Calculations on GeSb<sub>2</sub>S<sub>4</sub> (space group R3m) with DFT (r2SCAN) yield a calculated E<sub>g</sub>^dir of 0.250 eV.
With CHGNet 0.3.0+D3(BJ) (machine-learned potential), we obtain for W<sub>2</sub>Mo<sub>2</sub>S<sub>5</sub>Se<sub>3</sub> (space group P3m1) a V/N of 18.4 A^3/atom.